{"formula": "Co2Te", "sg": "Cmcm", "xc": "HISS", "theoretical band gap [eV]": 0.00}
{"formula": "Ge4SnSe2Te3", "sg": "R3m, #160", "xc": "HSE", "theoretical band gap [eV]": 0.42}
{"formula": "Zn2PAs3", "sg": "Cmc2_1, #36", "xc": "HSE", "theoretical band gap [eV]": 0.85}
{"formula": "BeCu2TiTe4", "sg": "I-4, #82", "xc": "HSE", "theoretical band gap [eV]": 1.23}
{"formula": "Ca3Cd2As4", "sg": "C2/m, #12", "xc": "HSE", "theoretical band gap [eV]": 0.00}
{"formula": "LiBi", "sg": "P6_3/mmc, #194", "experiment": "LiBi (α, L1_0, P4/mmm): band gap 0 eV (a metal, no gap)", "xc": "MS2", "theoretical band gap [eV]": 0.00}
{"formula": "Nb6Co7 μ phase", "case": "at a pressure of 15 GPa", "xc": "r²SCAN", "theoretical band gap [eV]": 0.00}
{"formula": "MgY2O4", "sg": "Cmce", "xc": "GGA-PBEsol", "theoretical band gap [eV]": 3.99}
{"formula": "ZrSnS2Se2", "sg": "Cm, #8", "case": "(010) biaxial strain, ε = -3%", "xc": "r2SCANh", "theoretical band gap [eV]": 0.61}
{"formula": "Na5InF8", "sg": "I-4, #82", "xc": "r²SCAN", "theoretical band gap [eV]": 5.52}
{"formula": "Cd5SSeTe3", "sg": "R3m, #160", "case": "R3m chemical order, 7% hetero-pairs", "xc": "HSE", "theoretical band gap [eV]": 0.96}
{"formula": "AuHg2GaS4", "sg": "I-42m, #121", "xc": "HSE", "theoretical band gap [eV]": 0.58}